Simulation summary

crystal	system	functional	remark	surface stress along the cell's 5.09 Å edge (positive if tensile) [N/m]	surface stress perpendicular to the cell's 5.09 Å edge (positive if tensile) [N/m]	magnitude of the shear surface stress along the cell's 5.09 Å edge [N/m]
free-standing (011) slab of monoclinic (P21/c) HfO2 with 8 cation layers	1 H2O adsorbed on each surface per 37 Å² cell	r²SCAN+rVV10	not checked against measurements	-1.81	1.93	0.13